Computed values

We ran r²SCAN on LaMg2Zn2Ga2 [No. 166] and found that its interband ε2 (0.5 eV) is 20, its interband ε2 (0.75 eV) is 22, its interband ε2 (1 eV) is 22, its interband ε2 (1.25 eV) is 24, its interband ε2 (1.5 eV) is 28 and its interband ε2 (2 eV) is 25. We ran r²SCAN on full-Heusler Co2CrGe and found that its interband ε2 (0.5 eV) is 18, its interband ε2 (0.75 eV) is 22, its interband ε2 (1 eV) is 21, its interband ε2 (1.25 eV) is 14, its interband ε2 (1.5 eV) is 12 and its interband ε2 (2 eV) is 18. We ran r²SCAN on La2RhPtIn4 [No. 38] and found that its interband ε2 (3 eV) is 14 and its interband ε2 (5 eV) is 7.8. We ran r²SCAN on Ag4Au2In [No. 12] and found that its interband ε2 (0.5 eV) is 53, its interband ε2 (0.75 eV) is 21, its interband ε2 (1 eV) is 12, its interband ε2 (1.25 eV) is 9.3, its interband ε2 (1.5 eV) is 15 and its interband ε2 (2 eV) is 11. We ran r²SCAN on SrNiSnAs [No. 63] and found that its interband ε2 (0.5 eV) is 38, its interband ε2 (0.75 eV) is 35, its interband ε2 (1 eV) is 33, its interband ε2 (1.25 eV) is 18, its interband ε2 (1.5 eV) is 18 and its interband ε2 (2 eV) is 15. When La3Ta2As2N4 [No. 139] is calculated with r²SCAN, the interband ε2 (0.5 eV) is 0.69, the interband ε2 (0.75 eV) is 0.64, the interband ε2 (1 eV) is 1.7, the interband ε2 (1.25 eV) is 4.7, the interband ε2 (1.5 eV) is 4.6 and the interband ε2 (2 eV) is 14. When MgHf2Zn6 [No. 191] is calculated with r²SCAN, the interband ε2 (0.5 eV) is 67, the interband ε2 (0.75 eV) is 37, the interband ε2 (1 eV) is 36, the interband ε2 (1.25 eV) is 36, the interband ε2 (1.5 eV) is 26 and the interband ε2 (2 eV) is 21. We ran r²SCAN on CaZn17Al [No. 160] and found that its interband ε2 (0.5 eV) is 226, its interband ε2 (0.75 eV) is 103, its interband ε2 (1 eV) is 60, its interband ε2 (1.25 eV) is 45, its interband ε2 (1.5 eV) is 37 and its interband ε2 (2 eV) is 32. We ran r²SCAN on ZrNiBi [No. 216] and found that its interband ε2 (3 eV) is 18 and its interband ε2 (5 eV) is 14. We ran r²SCAN on Rh4IrGa5 [No. 123] and found that its interband ε2 (3 eV) is 12 and its interband ε2 (5 eV) is 5.1. When Ti2MnPtSb2 [No. 160] is calculated with r²SCAN, the interband ε2 (0.5 eV) is 6.6, the interband ε2 (0.75 eV) is 7.2, the interband ε2 (1 eV) is 9.9, the interband ε2 (1.25 eV) is 11, the interband ε2 (1.5 eV) is 9.9 and the interband ε2 (2 eV) is 15. We ran r²SCAN on Rh3Zn2Ga [No. 164] and found that its interband ε2 (3 eV) is 11 and its interband ε2 (5 eV) is 3.9.